First-principles data

## ZnCd3Se4 in Pm, No. 6, indium-for-cadmium substitution (In_Cd) (site 1 of 3), substituted fraction x = 1/12
DFT-r2SCAN results
lattice constant a: 7.009 Å
lattice constant b: 4.246 Å
lattice constant c: 7.406 Å
mean distance from the doped site to its 4 nearest neighbours: 2.645 Å
change in volume per atom: 1.216 %